Calculated properties

| Formula | Symmetry | Case | Functional | Remark | Result |
|---|---|---|---|---|---|
| gas-phase reaction TiCl3(OEt) → TiCl2(OEt) + Cl | - | - | CCSD(T)//PBE0-D3(BJ) | - | bond strength as the dissociation enthalpy at T = 298 K 389.6 kJ/mol |
| appearance of F⁺ from gaseous WF₄Cl₂ under electron impact (co-products: WF₃Cl₂ + 2 e⁻) | - | - | ωB97M-V//ωB97X-D3(BJ) | not checked against measurements | thermochemical threshold at 0 K 21.66 eV |
| interstitial H near the interface of amorphous Al2O3 on amorphous InGa3Zn2O8 | - | 2.6 Å into the amorphous Al2O3 from interface 1, bonded to 1 O at charge +1, bonded to 1 Al at charge -1, Fermi level at the VBM of amorphous InGa3Zn2O8, against H2 molecules | DFT-HSE06 | one site in one model; not checked against measurements | formation energy of the defect with charge q = +1 -3.33 eV; formation energy of the defect with charge q = 0 2.49 eV; formation energy of the defect with charge q = -1 4.83 eV |
| 4H-carborundum | - | germanium replacing silicon, 4H, hex. Si lattice site, uncharged | DFT-r2SCAN | - | smallest eigenvalue of the on-site force-constant matrix of Ge 24.9 eV/Å²; middle eigenvalue of the on-site force-constant matrix of Ge 25.7 eV/Å²; largest eigenvalue of the on-site force-constant matrix of Ge 25.7 eV/Å² |
| dissociative electron attachment to gas-phase GeF(NH₂)₃ yielding F⁻ and Ge(NH₂)₃ | - | - | r2SCAN-D4//ωB97X-D3(BJ) | not checked against measurements | thermochemical threshold at 0 K 2.17 eV |
| LuPdIn | P-62m, No. 189 | - | RPBE + Boltzmann transport | the same calculation in r2SCAN missed its lab check | ρph along the a axis at 373 K 70.6 μΩ-cm; ρph along the c axis at 373 K 32.2 μΩ-cm; direction-averaged phonon-limited resistivity at 373 K 50.6 μΩ-cm |
| amorphous oxide with a metal composition of In:Ga:Zn = 2:1:1 | - | O atom (bonded to 3 In and 1 Ga; 2.46 Å from the defect) at interstitial H (charge +1; as a hydroxyl; nearest metals Zn at 2.4 Å, Ga at 2.5 Å, In at 2.6 Å, In at 2.7 Å and In at 2.7 Å) | DFT-r2SCAN | such values missed their lab check; a learned potential made the glass; the sign means little, as η is near 1 | NQCC C_Q for ¹⁷O -3.10 MHz; EFG asymmetry parameter η 0.97 |
| amorphous oxide with a metal composition of In:Ga:Zn = 1:3:2 | - | Ga atom (neighbours O at 1.83, 1.83, 1.85 and 1.90 Å; nearest metal Ga at 2.98 Å; 3.55 Å from the defect) at interstitial H (charge 0; as H on metal; nearest metals Zn at 1.7 Å, Zn at 1.9 Å, Zn at 2.7 Å, In at 2.8 Å and Zn at 2.8 Å) | DFT-r2SCAN | a learned potential made the glass; this method's Ga and In couplings were 30 to 70% too small in two measured radicals; the isotropic part lacks core polarization; this form is never the stable one in HSE06 | isotropic average Tr(A)/3 of the ⁶⁹Ga hyperfine tensor -14.8 MHz; ⁶⁹Ga principal hyperfine coupling (smallest in magnitude) -13.0 MHz; ⁶⁹Ga hyperfine tensor eigenvalue of second-largest magnitude -15.1 MHz; ⁶⁹Ga HFC tensor principal value of greatest magnitude -16.3 MHz |
| Ca-doped SrTiO₃ perovskite (4 Ca replacing Sr per 8 f.u.) | - | one quasi-random cell, (001) film clamped to the lattice of SrRuO3, space group Pm, pseudocubic axes a ≤ b | r2SCAN+rVV10 | not checked against measurements; the perovskite cell's tilts and polarity may come from its cation order; for one orientation of the dopants; omits the quantum motion that keeps real SrTiO3 non-polar; includes local shifts around the defects | average polar displacement of Ti along a 0.155 Å; average b-axis polar displacement of titanium atoms 0.067 Å; mean Ti polar displacement ⟨uc⟩ 0.000 Å |
| Ru(0001), with a quarter layer of O in hcp hollows (2×2) | - | surface Ru atom (bonded to O and 9 Ru, and to B of the adsorbate; 1.2 Å below the adsorbate-free surface's top heavy atom) beside reacted BH3 (split into BH2 (on O and Ru) and H (on Ru)), coverage 0.99 per nm² | r2SCAN on r2SCAN+rVV10 geometries | other products may be lower | ground-state q_Bader(Ru) 0.20 e; Bader charge of Ru with the core hole (hole charge included) -0.12 e |
| amorphous Si₃N₄ with 4.3×10¹⁴ cm⁻² NH₂ and 4.3×10¹⁴ cm⁻² NH | - | Mo(CO)6 adsorbed on a full inhibitor layer of CF3COOH (bound by CF3COOH + NH2* → C2O2F3* + NH3; 3.4 per nm²), surface cell area 1.16 nm² | optB88-vdW//r2SCAN+rVV10 | not checked against measurements; one patch of a glass that a learned potential made; the slab has a lower form | E_ads of the molecule (negative = bound) -0.79 eV |
| paired La_Hf and V_O at the 180° DW on (110) in o-Hf₀.₅Zr₀.₅O₂ (Pca2_1) | - | flipped tetragonal pattern, in-register polar layers, cation layers alternate along c, pair at (0, 0, 0) and (0.25, -0.25, 0.25) of nonpolar parent cell, total charge +1, O site CN 3, DW area 74 Å²/pair | r2SCAN+rVV10 | the defect changes its form as the wall passes | shortest lanthanum bond at the most stable domain-wall position 2.19 Å; La Bader charge at the energetically favoured wall site 2.14 e; min. La bond length (preferred domain) 2.19 Å; QTAIM (Bader) net charge of La in its favored domain 2.11 e |